Crystal  Symmetry  Theory  Remark  Result  measured
F6FeGaIn  #5  r2SCAN+U and HSE06  -  optical dielectric constant 2.45; ε_ionic 11.3; optical index n 1.57; birefringence 0.006; optical reflectivity at photon energies below E_g 0.049; electronic polarizability 11.4 Å³ per formula unit  -
CaIn2O4  Pnma  HSE06 hybrid DFT  -  optical dielectric constant 3.96; optical index n 1.99; birefringence 0.047; optical reflectivity at photon energies below E_g 0.110; electronic polarizability 10.4 Å³ per formula unit  -
S5Th2  #60  HSE06 hybrid DFT  -  optical dielectric constant 9.26; optical index n 3.04; birefringence 0.447; optical reflectivity at photon energies below E_g 0.255; electronic polarizability 26.3 Å³ per formula unit  -
NaSiBO4  P63  HSE06 hybrid DFT  -  optical dielectric constant 2.49; optical index n 1.58; birefringence 0.007; optical reflectivity at photon energies below E_g 0.050; electronic polarizability 5.68 Å³ per formula unit  NaSiBO4 (isometric): refractive index = 1.572 (at 589 nm)
wurtz-kesterite Cu2S4SiZn  -  r2SCAN meta-GGA  -  optical dielectric constant 6.74; ε_ionic 2.01; optical index n 2.60; birefringence 0.052; optical reflectivity at photon energies below E_g 0.197; electronic polarizability 22.5 Å³ per formula unit  -
BiGeSbO6  P312  r2SCAN meta-GGA  -  optical dielectric constant 4.63; ε_ionic 20.0; optical index n 2.15; birefringence 0.000; optical reflectivity at photon energies below E_g 0.134; electronic polarizability 15.0 Å³ per formula unit  -
rock-salt CaS  #225  HSE06 hybrid DFT  -  optical dielectric constant 4.44; optical index n 2.11; birefringence 0.000; optical reflectivity at photon energies below E_g 0.127; electronic polarizability 5.89 Å³ per formula unit  -
GaO4V  #12  r2SCAN meta-GGA  -  optical dielectric constant 5.09; ε_ionic 31.8; optical index n 2.26; birefringence 0.359; optical reflectivity at photon energies below E_g 0.149; electronic polarizability 9.35 Å³ per formula unit  -
Nb2O5  #5  r2SCAN meta-GGA  has imaginary modes  optical dielectric constant 6.25; optical index n 2.50; birefringence 0.414; optical reflectivity at photon energies below E_g 0.184; electronic polarizability 12.1 Å³ per formula unit; highest polar longitudinal optical phonon frequency 834 cm⁻¹  Nb2O5 (B, C2/c): refractive index = 2.64 (at 632.8 nm)
Ca2O4V  #14  r2SCAN+U and HSE06  has imaginary modes  optical dielectric constant 3.62; optical index n 1.90; birefringence 0.103; optical reflectivity at photon energies below E_g 0.097; electronic polarizability 10.3 Å³ per formula unit; highest polar longitudinal optical phonon frequency 895 cm⁻¹  -
perovskite CrInO3  -  HSE06 hybrid DFT  -  optical dielectric constant 4.93; optical index n 2.22; birefringence 0.029; optical reflectivity at photon energies below E_g 0.144; electronic polarizability 7.12 Å³ per formula unit  -
Ba2MgS5Zr  #36  HSE06 hybrid DFT  -  optical dielectric constant 5.37; optical index n 2.32; birefringence 0.202; optical reflectivity at photon energies below E_g 0.158; electronic polarizability 32.2 Å³ per formula unit  -
N8O6P6Sr3  #147  HSE06 hybrid DFT  -  optical dielectric constant 3.39; optical index n 1.84; birefringence 0.079; optical reflectivity at photon energies below E_g 0.088; electronic polarizability 29.6 Å³ per formula unit  -
In2S2Se2Zn  #5  r2SCAN and r2SCAN+rVV10  -  optical dielectric constant 6.24; ε_ionic 3.36; optical index n 2.50; birefringence 0.046; optical reflectivity at photon energies below E_g 0.183; electronic polarizability 26.8 Å³ per formula unit  -
AlCu2O7Sr2Y  #46  HSE06 hybrid DFT  -  optical dielectric constant 4.00; optical index n 2.00; birefringence 0.203; optical reflectivity at photon energies below E_g 0.111; electronic polarizability 19.8 Å³ per formula unit  -
MgN2Zr  #141  r2SCAN meta-GGA  -  optical dielectric constant 8.04; ε_ionic 43.1; optical index n 2.84; birefringence 0.124; optical reflectivity at photon energies below E_g 0.229; electronic polarizability 7.66 Å³ per formula unit  -
BaO5PdPr2  #127  HSE06 hybrid DFT  -  optical dielectric constant 4.75; optical index n 2.18; birefringence 0.076; optical reflectivity at photon energies below E_g 0.138; electronic polarizability 18.3 Å³ per formula unit  -
fluorite O2Pu  -  r2SCAN and HSE06  -  optical dielectric constant 5.36; ε_ionic 12.6; optical index n 2.32; birefringence 0.000; optical reflectivity at photon energies below E_g 0.157; electronic polarizability 5.58 Å³ per formula unit  refractive index = 2.402 (at 589 nm)
brannerite O6Ti2U  -  HSE06 hybrid DFT  -  optical dielectric constant 4.93; optical index n 2.22; birefringence 0.087; optical reflectivity at photon energies below E_g 0.144; electronic polarizability 15.3 Å³ per formula unit  -
Cs3NpO2Cl4  C2/c  HSE06 hybrid DFT  -  optical dielectric constant 2.60; optical index n 1.61; birefringence 0.026; optical reflectivity at photon energies below E_g 0.055; electronic polarizability 26.0 Å³ per formula unit  -
Al2S4Sr  #66  r2SCAN meta-GGA  -  optical dielectric constant 4.21; ε_ionic 3.78; optical index n 2.05; birefringence 0.100; optical reflectivity at photon energies below E_g 0.119; electronic polarizability 20.4 Å³ per formula unit  -
Ba2OSe  P4/nmm  r2SCAN and r2SCAN+rVV10  -  optical dielectric constant 4.51; ε_ionic 13.9; optical index n 2.12; birefringence 0.043; optical reflectivity at photon energies below E_g 0.129; electronic polarizability 15.0 Å³ per formula unit  -
InNbO4  #13  r2SCAN meta-GGA  -  optical dielectric constant 4.84; ε_ionic 14.8; optical index n 2.20; birefringence 0.106; optical reflectivity at photon energies below E_g 0.141; electronic polarizability 9.72 Å³ per formula unit  -
CdMgTe2  #31  r2SCAN and r2SCAN+rVV10  -  optical dielectric constant 5.99; ε_ionic 2.56; optical index n 2.45; birefringence 0.026; optical reflectivity at photon energies below E_g 0.176; electronic polarizability 20.3 Å³ per formula unit  -